the Lu adatom on Al/Lu-terminated L12 Al3Lu(100), ideal cut, lowest-energy termination | DFT (PBEsol) (remark: the same calculation in r2SCAN missed its lab check on pure metals' adatoms) | migration barrier: 0.10 eV | sum of formation and migration energies for diffusion, stoichiometric composition at 300 °C: 2.86 eV